Simulation summary

compound; case; method; intrinsic atomic orbital charge on Ag [e]; mean intrinsic atomic orbital charge per imidazole ligand [e]
[Ag(C₃H₃N₂)₂]⁻ in aqueous solution; "linear, singlet, ligand bound by 2 ring N; ligand, in any protonation state: imidazole"; ωB97M-V/SMD//B3LYP-D4 with no outer waters; 0.60; -0.80